Formula, Space group, Case, Theory, Remark, Result
trigonal SnSiTe3, P-31m, -, rVV10, -, density of states N(E) averaged over approximately EF ± 0.2 eV 0.453 states/eV per atom
monoclinic Sc6SeS5(010) surface, C2/m, 16.5 Å thick film, r2SCAN+SOC, -, density of states N(E) averaged over approximately EF ± 0.2 eV 0.388 states/eV per atom
orthorhombic Rh5Ge3(100) surface, Pbam, 13.5 Å thick film, r2SCAN+D3(BJ)-ATM, -, density of states N(E) averaged over approximately EF ± 0.2 eV 0.618 states/eV per atom
orthorhombic SrPtAuAl5(100) surface, Imm2, 6.2 Å thick film, DFT (r2SCAN), doubtful, density of states N(E) averaged over approximately EF ± 0.2 eV 0.380 states/eV per atom
orthorhombic Sc2Se(100) surface, Pnma, 3.6 Å thick film, DFT (r2SCAN), -, density of states N(E) averaged over approximately EF ± 0.2 eV 1.323 states/eV per atom
hexagonal Sr3MnN3(0001) surface, P63/m, 7.8 Å thick film, DFT (PBEsol), doubtful, density of states N(E) averaged over approximately EF ± 0.2 eV 0.607 states/eV per atom; spin polarization near the Fermi level 50.50 %
MnFe3Ni2, P4mm, "(110) surface, 8.0 Å film", HSE12s, -, density of states N(E) averaged over approximately EF ± 0.2 eV 0.226 states/eV per atom; spin polarization near the Fermi level 2.16 %; max. atomic spin moment ms 4.228 μB
RuCoNi2, P-6m2, "(11-20) surface, 5.1 Å film", hybrid DFT (HSE06), "doubtful: the run may have ended in a false, metastable or unconverged electronic or spin state", density of states N(E) averaged over approximately EF ± 0.2 eV 0.295 states/eV per atom; spin polarization near the Fermi level 11.55 %; max. atomic spin moment ms 2.152 μB
cubic TaMn, Pm-3m, -, DFT (PBEsol), -, density of states N(E) averaged over approximately EF ± 0.2 eV 0.270 states/eV per atom; average vF 6.491 10⁵ m/s
NiAs-type titanium(II) selenide(11-20) surface, -, 5.0 Å thick film, hybrid DFT (HSE06), -, density of states N(E) averaged over approximately EF ± 0.2 eV 0.327 states/eV per atom
orthorhombic Ti3Pt2PdZn2Al(010) surface, Amm2, 6.4 Å thick film, r2SCAN+SOC, -, density of states N(E) averaged over approximately EF ± 0.2 eV 0.977 states/eV per atom
Hf2CuGa, Fm-3m, -, DFT (r2SCAN), -, density of states N(E) averaged over approximately EF ± 0.2 eV 0.307 states/eV per atom; average vF 3.360 10⁵ m/s
hexagonal ScAuSn(10-10) surface, P63mc, 11.8 Å thick film, DFT (PBEsol), -, density of states N(E) averaged over approximately EF ± 0.2 eV 0.525 states/eV per atom
AuBi2As, -, "(11-20)-oriented slab, ~10 Å thick, indexed on the ordered crystal's axes, outermost Au replaced by Ag", DFT-LDA, -, density of states N(E) averaged over approximately EF ± 0.2 eV 0.435 states/eV per atom
tetragonal MoIr2Al(110) surface, P4/mmm, 6.0 Å thick film, DFT (r2SCAN), -, density of states N(E) averaged over approximately EF ± 0.2 eV 0.868 states/eV per atom
BaPdAg2In4, R-3m, "(10-10) surface, 4.0 Å film", hybrid DFT (HSE06), -, density of states N(E) averaged over approximately EF ± 0.2 eV 0.530 states/eV per atom